DFT results

TaP (No. 109), uniaxial [110] strain of +1.6%; LAK; mean atomic volume: 16.2 Å^3/atom
C$_{4}$H$_{6}$O$_{2}$ (No. 14); rVV10; mean atomic volume: 8.9 Å^3/atom